Calculated properties

crystal, symmetry, system, functional, result, measured
Mg4Ti4FeRu3Ni4, P-43m, -, rev-vdW-DF2, density of states within about 0.4 eV of the Fermi energy 0.502 states/eV per atom, -
rhombohedral TcAgF6, No. 148, -, SevenNet-l3i5 (machine-learned potential), incompressibility 10 GPa, -
monoclinic Hf2CoNiSi2Ge2, No. 6, "Pm site ordering, fraction of unlike pairs = 75%", GGA-PBEsol, density of states within about 0.4 eV of the Fermi energy 0.409 states/eV per atom, -
Mo2Se3Te, P-1, P-1 order with 46% unlike pairs, rVV10, density of states within about 0.4 eV of the Fermi energy 0.339 states/eV per atom; modulus of rigidity (Hill average) 20.43 GPa; Young's modulus (Voigt–Reuss–Hill average) 53.42 GPa; maximum zone-centre phonon frequency ω_max of the modelled cell 297.0 1/cm; energy per atom referenced to the Pm atomic arrangement 33.49 meV per atom; Hill-averaged Poisson ratio 0.307, -
Ag2CuSiO4, I-4, -, SevenNet-0 (machine-learned potential), ΔH_f -1.2 eV/atom, -
monoclinic H8Fe3P2O12, No. 14, -, r2SCAN+rVV10, maximum local spin moment 3.536 Bohr magnetons, "ordered moment = 4.6 μB (for Fe, neutron diffraction)"
rhombohedral copper(I) hexafluoroantimonate, No. 148, -, GGA-PBEsol, total magnetic moment per atom 0.0 μ_B/atom, -
tetragonal americium oxychloride, No. 129, +1.5% [110] uniaxial strain, PBEsol+SOC, maximum local spin moment 5.650 Bohr magnetons; largest magnitude of the atomic orbital moment μ_L 1.500 Bohr magnetons, -
monoclinic ordered CaAl1.5Ga2.5, No. 6, -, r²SCAN, theoretical bandgap 0.0 eV, -
cubic Cs3SO4F, No. 215, -, SevenNet-l3i5 (machine-learned potential), ΔH_f -2.0 eV/atom, -
rhombohedral Y3As2, No. 166, -, vdW-DF3-opt1, average volume per atom 27 Å^3/atom, -
Sn2HgBi2, I4/mmm, -, r²SCAN, ΔH_f 0.2 eV/atom, -
tetragonal ordered Hf0.25Zr0.75O2, No. 115, -, r²SCAN, ΔH_f -3.8 eV/atom, -
trigonal BaNaAlF6, No. 149, P = 1.5 GPa, HSE, theoretical smallest direct gap 9.027 eV, -
orthorhombic Pb2SnS3, No. 71, initial space group: Immm, HSE, ΔH_f -0.5 eV/atom, -
cubic MgHfNi4, No. 216, (001) in-plane biaxial strain of -3.6%, optB86b-vdW, average volume per atom 13 Å^3/atom, -